Simulation summary

crystal; system; functional; remark; ΔE_ZPE for forming the product from the separated reactants [eV]
clean rutile SnO2(110) surface; etch step SOCl2(g) → Cl (on 1 Sn) + SOCl (on 1 O and 1 Sn) (SOCl2 breaking its S-Cl bond), computational cell spanning 1.29 nm² in the surface plane; r²SCAN+rVV10; sensitive to the slab's thickness; 0.05